DFT results

Li₄Fe₃MoO₈ (lithium iron molybdenum oxide) [R3̄m, #166] was studied in r²SCAN+U, where its net magnetization equals 0.00 μB/atom.

Rb4RhO4 [I4/m] was studied in r²SCAN, where its net magnetization equals 0.00 μB/atom.

europous sulfate (EuSO₄) [Cmcm, #63] was studied in r²SCAN (remark: the magnetic order is undecided), where its net magnetization equals 1.17 μB/atom.

wurtzite-derived Mg2SbN3 [Cmc21] was studied in HSE06, where its net magnetization equals 0.00 μB/atom.

La₂ThFeSb₆ (lanthanum thorium iron antimonide) [C2, #5] was studied in r²SCAN, where its net magnetization equals 0.00 μB/atom.

Within r²SCAN+U, LiPdVO₄ (lithium palladium vanadium oxide) [Imma, #74] is found to have a net magnetization of 0.00 μB/atom.

Within PBE, YbCu4In [F-43m] is found to have a net magnetization of 0.00 μB/atom.

chromium difluoride dioxide (CrO₂F₂) [P2₁/c, #14] was studied in r²SCAN+rVV10, where its net magnetization equals 0.00 μB/atom.

IrSnBi₃Br₂ (iridium tin bismuth bromide) [Cm, #8] was studied in PBE, where its net magnetization equals 0.00 μB/atom.

Within r²SCAN, Gd2Cu2InH2 [P4/mbm] is found to have a net magnetization of 0.00 μB/atom.

Within r²SCAN, BaAs₂O₆ [I4₁22, #98] is found to have a net magnetization of 0.00 μB/atom.

Within r²SCANh, manganese(II) chromate (MnCrO₄) [I4₁/a, #88] is found to have a net magnetization of 0.83 μB/atom. Experiment gives Mn0.5Cr0.5O2 (alloy, orthorhombically distorted rutile, CaCl2 type, Pnnm) a saturation moment per atom of 0.107 μB.

Within r²SCAN, CsFe2P2 [I4/mmm] is found to have a net magnetization of 0.00 μB/atom.

chromium orthoniobate (CrNbO₄) [I4₁md, #109] was studied in r²SCAN+rVV10, where its net magnetization equals 0.00 μB/atom.

TiTaB₄ (titanium tantalum boride) [R3̄m, #166] was studied in r²SCAN, where its net magnetization equals 0.00 μB/atom.

BiInTe₃ (bismuth indium telluride) [P3m1, #156] was studied in r²SCAN+rVV10, where its net magnetization equals 0.00 μB/atom.

iron monoxide (FeO) [P4/nmm, #129] was studied in r²SCAN+rVV10, where its net magnetization equals 0.00 μB/atom.

barium nickel tetrafluoride (BaNiF₄) [Cmc2₁, #36] was studied in HSE06, where its net magnetization equals 0.00 μB/atom.

Within r²SCAN+rVV10, ScHf₂Cl₇ (scandium hafnium chloride) [P312, #149] is found to have a net magnetization of 0.00 μB/atom.

SbBO₃ [P2₁, #4] was studied in r²SCAN+D4, where its net magnetization equals 0.00 μB/atom.

Within r²SCAN+D3, MgGa2Se4 [I-4] is found to have a net magnetization of 0.00 μB/atom.

La₃MnSb₂O₃ [P4/nmm, #129] was studied in r²SCAN, where its net magnetization equals 0.00 μB/atom.

Within r²SCAN+rVV10, lead dihydroxide (Pb(OH)₂) [Pnnm, #58] is found to have a net magnetization of 0.00 μB/atom.

intermetallic IrIn₄ [P4/mmm, #123] was studied in r²SCAN, where its net magnetization equals 0.00 μB/atom.

Within r²SCAN, Tm₅Si₃C [P6₃/mcm, #193] (remark: 4f moments left out) is found to have a net magnetization of 0.00 μB/atom.

K₂Sn(NH₂)₆ [R3̄, #148] was studied in r²SCAN, where its net magnetization equals 0.00 μB/atom.

Within r²SCAN+rVV10, Rb₂PtAs₂S₆ [P3̄, #147] is found to have a net magnetization of 0.00 μB/atom.

MnVO(PO₄) [C2/c, #15] was studied in r²SCAN+U, where its net magnetization equals 0.00 μB/atom.

tetragonal diplatinum silicide was studied in PBE, where its net magnetization equals 0.00 μB/atom.

Li₂ZnSi (lithium zinc silicide) [F4̄3m, #216] was studied in r²SCAN, where its net magnetization equals 0.00 μB/atom.

intermetallic Sc₃Co₂Al₄ [P6̄, #174] was studied in r²SCAN, where its net magnetization equals 0.07 μB/atom.

Within r²SCAN, intermetallic NiIn₂Sn [P3̄m1, #164] is found to have a net magnetization of 0.00 μB/atom.